DFT results

According to PBEsol, hexagonal ZrGe (P6_3/mmc) (starting from the wurtzite structure) has a density of states within about 0.2 eV of the Fermi level of 0.186 states/eV per atom and an energy relative to the Pnma structure of 555.6 meV/atom.

According to optB88-vdW, TiBi (P63/mmc) (started as NiAs type) has a density of states within about 0.2 eV of the Fermi level of 0.996 states/eV per atom and a mean Fermi velocity of 2.124 10⁵ m/s.

According to PBEsol, orthorhombic MgZr4N5 (Immm) (+1.5% equibiaxial strain in (001)) has a density of states within about 0.2 eV of the Fermi level of 0.252 states/eV per atom, an energy relative to the unstrained cell of 8.217 meV/atom and a mean in-plane stress, positive in tension of 7.465 GPa.

According to LAK, trigonal Ti4Ga2GeC (P-3m1) has a density of states within about 0.2 eV of the Fermi level of 0.606 states/eV per atom.